First-principles data

crystal; symmetry; case; method; trap depth Ec − Et (1+/1-) [eV]
ZnBr2; #142; copper interstitial; DFT-HSE06; 0.92